Simulation summary

| compound | space group | case | functional | result |
|---|---|---|---|---|
| Ti2TaC2 | R-3m | - | r²SCAN | average volume per atom 12 Å3/atom |
| AlGeBi | Cc | - | r2SCAN+rVV10 | magnetic moment 0.0 μB per atom |
| Al3MoO6 | Ia-3 | - | r2SCAN+U | calculated smallest direct band-gap energy Eg,dir 3.92 eV |
| CuNb2Br2F12 | P-1 | (001) face | r2SCAN+rVV10 | surface formation energy 0.1 J/m2 |